Relaxed structures from a DFT study of a P vacancy near the interface of Al2O3 on In-terminated InP(001)

They can include metastable forms and reference structures, such as a clean host or a free molecule. Learned potentials proposed many of the starting structures, and made any amorphous part.

A periodic cell (Al58H2In56O98P47, net moment 1 μB), relaxed in r2SCAN:
261
Lattice="11.8136 0 0 0 11.8136 0 0.3338 0.4991 31.6408" pbc="T T T"
In 0.429 0.092 0.04
In 6.491 5.605 0.036
O 7.577 10.608 0.023
In 8.959 2.987 0.183
In 2.755 3.293 0.236
In 11.625 6.201 0.195
In 5.96 0.036 0.358
In 8.85 9.13 0.683
In 2.894 9.033 1.029
P 4.516 4.726 1.524
P 7.372 1.696 1.686
P 10.234 4.643 1.702
P 1.532 1.676 1.81
P 7.307 7.434 1.755
P 10.548 10.687 1.761
P 1.409 7.277 1.947
P 4.482 10.652 2.033
In 11.527 2.907 2.966
In 5.848 3.213 3.113
In 8.902 0.196 3.17
In 8.813 6.094 3.296
In 5.947 8.977 3.301
In 11.798 9.045 3.251
In 2.937 0.308 3.439
In 3.077 5.829 3.41
P 7.307 4.63 4.717
P 10.406 7.497 4.742
P 7.438 10.553 4.691
P 10.274 1.709 4.767
P 4.388 1.895 4.762
P 4.398 7.594 4.759
P 1.464 10.529 4.76
In 2.732 3.665 5.888
In 5.9 0.288 6.134
In 11.852 0.268 6.208
In 8.81 3.227 6.214
In 0.169 5.936 6.159
In 5.912 6.163 6.229
In 2.954 9.089 6.237
In 8.936 9.073 6.179
P 1.541 1.875 7.516
P 4.379 4.691 7.63
P 4.448 10.613 7.642
P 7.378 1.705 7.674
P 10.33 4.667 7.673
P 1.47 7.595 7.67
P 7.411 7.657 7.664
P 10.359 10.593 7.661
In 2.954 0.34 9.046
In 8.879 0.244 9.146
In 5.874 3.213 9.098
In 11.834 3.179 9.109
In 8.882 6.182 9.14
In 5.919 9.137 9.132
In 11.821 9.105 9.133
In 2.981 6.17 9.151
P 4.428 1.746 10.604
P 10.37 1.716 10.618
P 1.468 4.7 10.604
P 7.383 4.693 10.584
P 4.469 7.633 10.621
P 10.367 7.631 10.637
P 1.488 10.64 10.558
P 7.405 10.585 10.627
In 2.937 9.116 12.015
In 11.833 0.24 12.122
In 5.947 0.295 12.072
In 2.949 3.237 12.063
In 8.897 3.24 12.051
In 5.956 6.169 12.117
In 11.838 6.155 12.133
In 8.879 9.099 12.1
P 7.438 1.788 13.542
P 4.441 10.569 13.454
P 1.475 1.793 13.567
P 4.453 4.675 13.56
P 10.367 4.66 13.612
P 7.47 7.602 13.629
P 1.498 7.674 13.592
P 10.326 10.571 13.6
In 3.011 0.269 14.893
In 5.967 9.193 14.948
In 8.896 0.322 15.049
In 5.92 3.199 15.049
In 2.98 6.149 15.023
In 11.749 9.051 15.101
In 11.82 3.209 15.154
In 8.928 6.091 15.159
P 4.625 1.486 16.434
P 4.594 7.606 16.428
P 1.395 10.755 16.363
P 7.271 10.779 16.461
P 10.392 1.663 16.65
P 7.403 4.588 16.632
P 1.548 4.719 16.574
P 10.475 7.465 16.73
In 2.949 9.13 17.442
In 8.805 9.134 17.548
In 3.034 2.954 17.638
In 6.304 6.455 17.958
In 0.315 0.442 18.18
In 8.825 3.002 18.159
In 6.035 0.356 18.446
In 0.446 6.171 18.446
O 1.478 7.953 18.367
O 7.285 8.121 18.615
O 1.501 2.039 18.773
O 7.778 1.397 19.139
O 4.428 3.31 19.145
H 9.593 4.081 19.275
O 2.653 10.149 19.31
O 8.611 10.237 19.381
O 4.299 0.673 19.746
O 3.383 5.993 19.663
Al 1.292 8.996 19.755
O 5.612 10.239 19.824
O 0.694 4.606 19.903
Al 7.122 9.3 19.94
Al 4.593 4.814 19.987
O 6.07 5.818 19.967
O 11.395 9.342 20.013
O 11.527 11.789 20.109
Al 1.102 2.923 20.232
Al 10.086 10.661 20.342
Al 3.957 10.837 20.319
O 11.702 6.95 20.643
Al 4.353 2.223 20.731
Al 7.948 1.403 20.951
O 11.389 2.471 20.995
O 6.231 2.154 21.116
Al 3.074 6.804 21.137
O 2.248 8.32 21.103
O 2.576 2.932 21.223
O 9.512 0.448 21.348
Al 0.429 5.498 21.393
O 7.142 8.232 21.409
Al 6.186 6.707 21.536
Al 10.938 8.341 21.519
O 4.744 4.006 21.575
O 8.51 3.053 21.687
O 9.542 9.568 21.652
Al 11.348 0.808 21.813
O 3.164 10.639 21.99
Al 10.236 3.255 22.127
Al 6.67 3.661 22.11
O 2.098 5.645 22.13
O 4.525 6.915 22.145
O 7.28 11.928 22.129
O 4.245 1.166 22.331
O 10.91 4.882 22.399
O 1.217 0.895 22.547
O 6.91 5.428 22.547
Al 3.047 4.067 22.591
Al 2.142 9.249 22.628
O 9.832 7.385 22.655
Al 8.439 8.566 22.715
O 0.323 9.054 22.691
Al 5.926 1.06 22.782
Al 8.923 11.487 23.016
Al 2.831 12.127 22.995
O 10.817 11.461 23.24
O 10.944 2.273 23.432
O 6.473 2.664 23.559
Al 10.244 6.012 23.652
O 1.582 3.715 23.765
O 2.867 8.101 23.799
O 4.133 4.756 23.853
O 8.504 9.967 23.909
Al 1.007 2.026 23.96
Al 3.793 6.563 23.957
Al 11.756 10.219 23.994
O 7.575 7.684 24.067
O 8.77 1.094 24.157
Al 7.268 5.972 24.232
O 1.775 10.339 24.241
O 8.933 5.153 24.435
O 2.753 1.252 24.531
O 6.086 0.421 24.552
O 11.717 6.352 24.593
Al 7.268 1.723 24.794
Al 1.159 5.078 24.884
O 5.254 6.798 24.927
Al 10.251 1.593 25.087
Al 8.161 8.929 25.345
Al 2.399 8.988 25.263
O 12.034 1.4 25.415
Al 5.007 4.665 25.398
O 6.769 4.761 25.424
O 2.606 5.916 25.401
O 10.985 9.536 25.42
O 6.338 9.561 25.645
O 9.449 7.543 25.781
Al 8.487 4.082 25.891
Al 11.381 7.753 25.891
O 10.173 3.276 25.957
Al 5.994 11.249 26.014
Al 3.631 1.466 26.054
O 4.542 3.049 26.124
Al 5.403 8.139 26.095
O 7.761 2.462 26.264
O 1.259 8.311 26.392
O 3.737 8.778 26.372
O 1.01 4.272 26.473
O 9.699 12.224 26.484
O 4.498 11.858 26.717
Al 10.28 10.476 26.909
Al 0.708 0.971 27.019
O 8.616 9.655 26.963
Al 2.62 5.097 27.142
O 4.509 5.384 27.073
Al 11.369 3.562 27.246
O 11.154 6.492 27.194
Al 9.395 6.565 27.244
O 12.061 11.155 27.243
O 2.339 1.495 27.305
O 6.603 7.492 27.314
O 8.686 4.98 27.434
O 6.854 12.049 27.374
Al 8.379 1.19 27.578
Al 2.629 8.12 27.777
Al 4.798 3.693 27.889
O 11.465 1.965 28.056
O 1.993 6.442 28.126
Al 5.596 6.335 28.319
Al 7.828 8.726 28.343
O 3.055 3.834 28.394
O 10.895 9.331 28.398
Al 5.314 12.259 28.49
O 4.831 2.123 28.595
O 6.212 4.599 28.623
Al 0.341 6.091 28.555
O 4.244 7.666 28.551
O 8.69 2.594 28.746
O 8.96 7.35 28.709
O 11.66 4.406 28.826
Al 0.414 10.366 28.787
Al 3.018 1.966 28.942
Al 7.938 4.172 28.896
O 2.023 9.542 28.867
O 6.433 9.693 28.986
O 9.064 11.987 29.022
O 3.644 11.968 29.317
Al 10.468 1.212 29.392
Al 10.176 8.293 29.714
Al 5.272 8.567 29.68
O 11.619 7.076 29.823
O 8.716 9.431 29.869
Al 7.785 10.976 29.875
O 11.688 11.706 29.875
O 6.358 12.131 29.948
O 6.132 7.037 29.981
Al 3.033 10.518 29.995
O 1.692 2.135 30.143
Al 0.506 3.448 30.187
O 8.16 4.752 30.593
O 10.854 2.439 30.74
O 4.204 9.411 30.747
H 4.223 2.884 30.89
O 1.245 4.695 31.212
O 2.073 10.802 31.435
O 10.486 8.293 31.496

A periodic cell (Al58H2In56O98P47, charge +3), relaxed in r2SCAN:
261
Lattice="11.8136 0 0 0 11.8136 0 0.3338 0.4991 31.6408" pbc="T T T"
O 7.501 10.635 0.025
In 8.935 2.991 0.144
In 2.665 3.187 0.091
In 11.606 6.154 0.116
In 5.893 0.084 0.309
In 8.803 9.129 0.563
In 2.843 9.143 0.938
P 4.525 4.624 1.4
P 7.348 1.702 1.657
P 10.224 4.634 1.677
P 7.284 7.436 1.714
P 10.503 10.685 1.679
P 1.506 1.665 1.801
P 1.364 7.341 1.851
P 4.47 10.662 2.017
In 3.471 6.361 2.827
In 11.431 2.816 2.88
In 8.879 0.183 3.109
In 5.896 3.241 3.1
In 8.777 6.069 3.228
In 11.774 9.113 3.198
In 5.955 8.999 3.266
In 2.886 0.269 3.404
P 10.293 7.593 4.645
P 4.497 1.749 4.686
P 7.337 4.606 4.707
P 1.448 10.501 4.747
P 7.445 10.532 4.652
P 10.262 1.662 4.755
P 4.432 7.579 4.783
In 5.968 0.181 6.166
In 11.791 0.173 6.195
In 8.793 3.158 6.208
In 5.966 6.105 6.223
In 2.933 9.09 6.229
In 8.862 9.096 6.207
In 11.509 6.422 6.488
In 3.297 2.88 6.557
P 4.456 10.552 7.644
P 1.45 1.659 7.686
P 7.385 1.659 7.692
P 10.324 4.591 7.681
P 4.486 4.692 7.749
P 1.509 7.596 7.721
P 7.41 7.607 7.676
P 10.342 10.536 7.694
In 2.988 0.175 9.198
In 8.879 0.204 9.199
In 5.965 3.146 9.237
In 11.838 3.168 9.222
In 2.951 6.099 9.247
In 8.879 6.143 9.199
In 5.92 9.085 9.169
In 11.801 9.086 9.23
P 4.443 1.682 10.644
P 10.371 1.676 10.644
P 7.448 4.647 10.641
P 4.467 7.58 10.622
P 1.488 10.547 10.646
P 7.397 10.54 10.633
P 1.476 4.643 10.674
P 10.364 7.575 10.683
In 5.967 0.233 12.142
In 2.963 3.159 12.142
In 8.935 3.19 12.149
In 5.987 6.141 12.129
In 2.948 9.019 12.095
In 11.834 0.201 12.179
In 11.837 6.101 12.217
In 8.857 9.072 12.151
P 4.519 4.621 13.529
P 4.449 10.498 13.474
P 1.473 1.73 13.61
P 7.451 1.735 13.572
P 1.49 7.619 13.644
P 7.431 7.58 13.644
P 10.3 10.563 13.596
P 10.381 4.619 13.681
In 3.002 11.983 14.924
In 3.097 6.132 14.977
In 5.956 9.162 15.036
In 8.935 0.332 15.138
In 5.96 3.173 15.087
In 11.638 8.988 15.113
In 11.702 3.03 15.234
In 8.945 6.13 15.191
P 1.354 10.659 16.344
P 4.742 1.322 16.378
P 1.807 4.414 16.359
P 4.554 7.583 16.53
P 7.316 10.727 16.49
P 7.462 4.553 16.631
P 10.502 7.422 16.744
P 10.496 1.458 16.789
In 2.872 9.107 17.566
In 8.873 9.104 17.593
In 3.151 2.657 17.651
In 6.392 6.431 17.93
In 8.932 2.922 18.136
In 1.532 5.736 18.374
O 1.412 7.784 18.395
In 6.11 0.293 18.457
O 7.301 8.113 18.63
In 0.947 11.767 18.616
O 1.564 1.941 18.852
O 4.407 3.355 19.143
O 7.774 1.402 19.159
O 2.636 10.419 19.203
H 9.547 4.04 19.302
O 8.548 10.268 19.416
O 4.349 0.745 19.734
O 3.293 5.999 19.67
O 5.574 10.245 19.803
O 0.733 4.613 19.945
Al 0.802 8.369 19.901
Al 7.084 9.311 19.926
Al 4.586 4.84 19.985
O 5.997 5.901 19.952
O 11.112 9.251 19.977
Al 1.112 2.893 20.264
Al 3.952 10.916 20.298
O 11.585 11.676 20.302
Al 10.004 10.723 20.372
Al 4.372 2.266 20.747
O 11.792 7.106 20.89
Al 7.934 1.45 20.958
O 11.38 2.486 20.988
O 2.244 8.395 20.992
O 6.227 2.215 21.136
O 2.585 2.958 21.249
Al 3.07 6.879 21.179
O 9.504 0.517 21.351
Al 0.432 5.531 21.417
O 7.106 8.287 21.425
Al 6.177 6.751 21.531
O 4.732 4.069 21.574
O 8.492 3.105 21.7
Al 10.784 8.459 21.658
O 9.455 9.737 21.788
Al 11.325 0.841 21.866
O 3.151 10.702 21.956
Al 10.22 3.293 22.096
Al 6.687 3.707 22.123
O 2.109 5.694 22.132
O 4.522 6.968 22.136
O 7.262 11.972 22.132
O 4.241 1.203 22.334
O 10.866 4.941 22.354
O 6.906 5.482 22.543
Al 2.103 9.333 22.54
O 1.202 0.945 22.568
Al 3.048 4.106 22.597
O 9.718 7.459 22.692
O 0.281 9.196 22.656
Al 5.918 1.111 22.789
Al 8.319 8.661 22.777
Al 8.889 11.51 23.024
Al 2.818 12.173 22.997
O 10.771 11.567 23.338
O 10.931 2.338 23.418
O 6.45 2.726 23.577
Al 10.209 6.055 23.622
O 2.803 8.146 23.72
O 1.555 3.787 23.755
O 4.114 4.811 23.856
Al 1 2.094 23.958
Al 3.747 6.614 23.962
O 8.413 10.039 23.986
Al 11.756 10.323 24.013
O 7.492 7.742 24.109
O 8.729 1.152 24.161
Al 7.264 6.018 24.228
O 1.774 10.419 24.212
O 8.918 5.206 24.434
O 2.74 1.329 24.52
O 6.053 0.479 24.558
O 11.682 6.412 24.555
Al 7.237 1.78 24.81
Al 1.13 5.145 24.871
Al 10.237 1.622 25.041
O 5.191 6.839 24.956
Al 2.365 9.036 25.197
O 12.018 1.48 25.413
Al 4.997 4.737 25.389
O 6.758 4.822 25.431
O 2.576 5.981 25.393
Al 8.1 8.976 25.39
O 10.959 9.591 25.404
O 6.294 9.607 25.698
O 9.404 7.607 25.786
O 10.142 3.31 25.938
Al 8.47 4.123 25.877
Al 11.343 7.813 25.856
Al 3.616 1.534 26.03
Al 5.957 11.299 26.004
O 4.522 3.116 26.126
Al 5.359 8.182 26.116
O 7.722 2.515 26.296
O 1.229 8.361 26.342
O 3.693 8.846 26.316
O 9.685 0.464 26.485
O 0.989 4.342 26.467
O 4.472 11.93 26.719
Al 10.254 10.526 26.887
Al 0.687 1.031 27.005
O 8.596 9.708 26.996
Al 2.609 5.15 27.124
O 4.494 5.433 27.081
Al 11.34 3.617 27.208
Al 9.37 6.61 27.231
O 11.128 6.551 27.158
O 12.034 11.214 27.214
O 2.318 1.56 27.287
O 6.612 7.535 27.32
O 8.689 5.012 27.43
O 6.825 12.088 27.368
Al 8.352 1.216 27.552
Al 2.6 8.184 27.711
Al 4.789 3.748 27.877
O 11.478 2.044 28.071
O 1.992 6.504 28.099
Al 5.589 6.374 28.294
Al 7.83 8.754 28.346
O 3.039 3.891 28.407
O 10.876 9.377 28.391
Al 5.29 0.515 28.456
Al 0.335 6.15 28.491
O 4.249 7.754 28.47
O 4.82 2.192 28.608
O 6.218 4.638 28.612
O 8.953 7.381 28.72
O 8.748 2.616 28.765
O 11.613 4.48 28.796
O 1.995 9.601 28.815
Al 0.386 10.426 28.752
Al 3.007 2.015 28.898
Al 7.942 4.192 28.865
O 6.465 9.72 29.031
O 9.014 12.011 29.013
Al 10.386 1.293 29.341
O 3.617 12.039 29.293
Al 5.246 8.615 29.646
Al 10.192 8.313 29.697
O 11.657 7.143 29.777
O 11.646 11.78 29.829
O 8.742 9.466 29.925
Al 3.001 10.576 29.919
Al 7.745 11.004 29.862
O 6.321 12.174 29.924
O 6.053 7.061 29.982
Al 0.459 3.482 30.107
O 1.723 2.224 30.164
O 8.141 4.774 30.581
O 10.846 2.469 30.733
O 4.166 9.472 30.694
H 4.33 2.792 31.007
O 1.201 4.706 31.18
O 2.029 10.87 31.363
O 10.444 8.211 31.507
In 0.7 0.643 31.619
In 6.85 6.143 31.614

A periodic cell (Al58H2In56O98P47, charge +3), relaxed in HSE06:
261
Lattice="11.8136 0 0 0 11.8136 0 0.3338 0.4991 31.6408" pbc="T T T"
O 7.524 10.607 0.019
In 8.931 2.975 0.123
In 2.655 3.197 0.093
In 11.6 6.149 0.115
In 5.934 0.049 0.325
In 8.821 9.114 0.556
In 2.869 9.137 0.931
P 4.536 4.61 1.441
P 7.368 1.688 1.671
P 10.225 4.618 1.672
P 7.308 7.424 1.731
P 10.516 10.668 1.699
P 1.524 1.65 1.797
P 1.381 7.343 1.852
P 4.492 10.647 2.032
In 3.482 6.365 2.838
In 11.441 2.8 2.858
In 8.899 0.174 3.126
In 5.921 3.229 3.118
In 8.799 6.056 3.238
In 11.795 9.105 3.215
In 5.982 8.992 3.278
In 2.91 0.265 3.405
P 4.513 1.741 4.705
P 7.356 4.603 4.723
P 10.311 7.587 4.665
P 7.457 10.532 4.672
P 10.286 1.668 4.755
P 4.448 7.583 4.791
P 1.467 10.507 4.756
In 5.984 0.179 6.184
In 11.81 0.183 6.196
In 8.818 3.159 6.213
In 5.978 6.107 6.226
In 2.955 9.099 6.235
In 8.877 9.097 6.216
In 11.504 6.443 6.534
In 3.324 2.871 6.58
P 1.46 1.67 7.701
P 7.402 1.671 7.702
P 10.322 4.599 7.711
P 1.527 7.616 7.737
P 7.416 7.612 7.687
P 10.357 10.55 7.695
P 4.467 10.557 7.668
P 4.495 4.704 7.758
In 2.994 0.188 9.211
In 8.893 0.211 9.203
In 5.98 3.164 9.239
In 11.851 3.182 9.239
In 8.866 6.147 9.22
In 5.935 9.089 9.188
In 11.823 9.116 9.232
In 2.968 6.119 9.262
P 4.453 1.705 10.644
P 7.415 10.551 10.649
P 10.376 1.686 10.657
P 1.483 4.67 10.684
P 7.427 4.669 10.675
P 4.479 7.598 10.654
P 10.375 7.598 10.663
P 1.491 10.574 10.669
In 5.972 0.254 12.134
In 2.981 3.189 12.139
In 8.931 3.199 12.145
In 2.962 9.054 12.113
In 8.886 9.075 12.147
In 11.838 0.229 12.204
In 5.963 6.15 12.19
In 11.836 6.146 12.208
P 4.455 10.546 13.488
P 1.487 1.773 13.608
P 7.443 1.757 13.579
P 4.466 4.649 13.593
P 1.502 7.639 13.643
P 10.33 10.546 13.622
P 10.384 4.643 13.653
P 7.478 7.586 13.654
In 3.025 0.246 14.94
In 5.98 9.178 14.994
In 8.903 0.291 15.09
In 5.933 3.18 15.097
In 2.994 6.118 15.073
In 11.757 9.045 15.148
In 11.835 3.198 15.206
In 8.939 6.079 15.198
P 4.596 7.592 16.44
P 1.402 10.746 16.384
P 4.633 1.474 16.456
P 7.276 10.765 16.48
P 7.413 4.585 16.643
P 1.559 4.702 16.601
P 10.393 1.651 16.653
P 10.48 7.459 16.738
In 2.952 9.113 17.463
In 8.806 9.116 17.569
In 3.039 2.934 17.666
In 6.308 6.447 17.974
In 0.312 0.447 18.193
In 8.822 2.982 18.171
O 1.462 7.961 18.362
In 6.037 0.346 18.482
In 0.467 6.172 18.471
O 7.269 8.123 18.608
O 1.489 2.044 18.776
O 7.763 1.399 19.144
O 4.42 3.322 19.152
H 9.599 4.071 19.261
O 2.662 10.141 19.303
O 8.61 10.227 19.375
O 4.296 0.685 19.744
O 3.363 6.002 19.668
Al 1.284 9.001 19.757
O 5.619 10.268 19.811
O 0.681 4.61 19.905
Al 7.115 9.304 19.936
Al 4.57 4.824 19.999
O 6.047 5.826 19.963
O 11.391 9.349 20.011
O 11.506 11.794 20.097
Al 1.096 2.929 20.239
Al 10.077 10.661 20.344
Al 3.951 10.851 20.319
O 11.703 6.956 20.634
Al 4.349 2.235 20.738
Al 7.942 1.416 20.959
O 11.38 2.475 20.991
O 6.224 2.168 21.118
Al 3.062 6.816 21.14
O 2.243 8.333 21.099
O 2.571 2.946 21.225
O 9.501 0.453 21.346
Al 0.424 5.507 21.393
O 7.129 8.239 21.4
Al 6.176 6.716 21.53
Al 10.933 8.346 21.512
O 4.736 4.014 21.58
O 9.537 9.568 21.646
O 8.504 3.065 21.677
Al 11.333 0.813 21.803
O 3.148 10.66 21.979
Al 10.228 3.265 22.113
Al 6.665 3.673 22.103
O 2.088 5.659 22.133
O 4.518 6.927 22.139
O 7.277 11.955 22.142
O 4.242 1.177 22.329
O 10.903 4.889 22.39
O 1.2 0.912 22.539
O 6.908 5.44 22.535
Al 3.039 4.085 22.588
O 9.821 7.391 22.645
Al 2.132 9.268 22.617
Al 8.431 8.575 22.704
O 0.315 9.064 22.681
Al 5.921 1.085 22.781
Al 8.914 11.506 23.015
Al 2.817 12.15 22.978
O 10.806 11.48 23.236
O 10.929 2.295 23.428
O 6.476 2.684 23.556
Al 10.242 6.02 23.632
O 1.574 3.735 23.763
O 4.121 4.783 23.846
O 2.861 8.119 23.784
Al 0.988 2.05 23.94
Al 3.788 6.585 23.934
O 8.494 9.978 23.896
Al 11.746 10.233 23.972
O 7.553 7.702 24.06
O 8.765 1.102 24.175
Al 7.283 5.984 24.21
O 1.761 10.35 24.226
O 8.934 5.176 24.436
O 2.735 1.272 24.515
O 6.076 0.455 24.558
O 11.705 6.372 24.582
Al 7.264 1.747 24.789
Al 1.156 5.106 24.865
O 5.228 6.811 24.939
Al 10.241 1.625 25.076
Al 2.384 9.002 25.239
Al 8.146 8.953 25.327
O 12.019 1.457 25.413
Al 4.997 4.727 25.386
O 6.764 4.794 25.415
O 2.602 5.932 25.397
O 10.977 9.562 25.409
O 6.327 9.591 25.653
O 9.425 7.58 25.772
Al 8.47 4.108 25.881
Al 11.364 7.779 25.858
Al 3.621 1.512 26.02
O 10.148 3.297 25.958
Al 5.981 11.281 26.007
O 4.518 3.102 26.124
Al 5.388 8.168 26.08
O 7.744 2.487 26.27
O 1.246 8.33 26.375
O 3.722 8.81 26.355
O 9.701 0.452 26.508
O 0.994 4.321 26.469
O 4.497 11.923 26.716
Al 10.271 10.503 26.879
Al 0.696 1.01 27
O 8.609 9.687 26.956
Al 2.614 5.128 27.116
O 4.5 5.421 27.081
Al 11.357 3.597 27.214
O 11.128 6.532 27.169
Al 9.374 6.595 27.22
O 12.043 11.197 27.224
O 2.327 1.532 27.28
O 6.583 7.537 27.33
O 8.672 5.008 27.429
O 6.84 12.071 27.382
Al 8.36 1.217 27.564
Al 2.615 8.148 27.739
Al 4.786 3.736 27.872
O 11.492 2.021 28.076
O 1.994 6.47 28.11
Al 5.572 6.369 28.305
Al 7.83 8.75 28.315
O 3.039 3.869 28.394
O 10.883 9.365 28.392
Al 5.302 0.509 28.46
Al 0.338 6.124 28.492
O 4.229 7.713 28.537
O 4.827 2.184 28.614
O 6.201 4.639 28.626
O 8.95 7.379 28.699
O 8.701 2.621 28.76
O 11.622 4.454 28.799
O 2.005 9.583 28.833
Al 0.399 10.401 28.752
Al 3.012 2.005 28.888
Al 7.921 4.195 28.867
O 6.471 9.71 29.02
O 9.023 12.018 29.033
Al 10.426 1.247 29.346
O 3.628 12.028 29.285
Al 10.188 8.299 29.681
Al 5.262 8.603 29.651
O 11.645 7.107 29.781
O 11.667 11.749 29.846
O 8.744 9.456 29.905
Al 3.02 10.567 29.917
Al 7.751 10.99 29.852
O 6.321 12.153 29.943
O 6.073 7.058 29.999
Al 0.464 3.457 30.107
O 1.726 2.201 30.162
O 8.121 4.76 30.597
O 10.841 2.45 30.728
O 4.191 9.475 30.701
H 4.322 2.905 30.94
O 1.19 4.681 31.194
O 2.064 10.868 31.371
O 10.455 8.213 31.49
In 0.727 0.617 31.623
In 6.837 6.133 31.627
